Computed values

Formula  Case  Functional  Surface energy [J/m²]  expt.
fluorite CaF2  (311) face, 11.5 Å film  PET-OMat-S+D3(BJ) (machine-learned potential)  1.16  CaF2 (fluorite, Fm-3m): surface energy 0.45 J/m² (controlled cleavage)